First-principles data

Q: What does SevenNet-l3i5 (machine-learned potential) give for Sn6AgPd2 (space group No. 12)?
A: The lowest optical phonon at the zone centre (negative if imaginary) is 30.37 cm⁻¹.

Task: estimate the MACE-MPA-0 (machine-learned potential) result for Cd5BeS4Te2 (space group No. 156).
Answer: lowest optical phonon at the zone centre (negative if imaginary) 21.05 cm⁻¹